Calculated properties

Si(CN)F3 in R3m, #160; r²SCAN+D4; calculated energy gap 7.39 eV